DFT results

Compound, Symmetry, Theory, Result
PdHf4As2Te4, P2/m, DFT (r2SCAN), enthalpy of formation -0.9 eV/atom
Hf19Os25Ga11, "I4, tetragonal", DFT (r2SCAN), mass per unit volume 16.66 g/cm^3; formation energy with respect to competing phases 5 meV/atom; E_coh per atom 7.07 eV/atom; density of states at the Fermi level 0.07 per eV per atom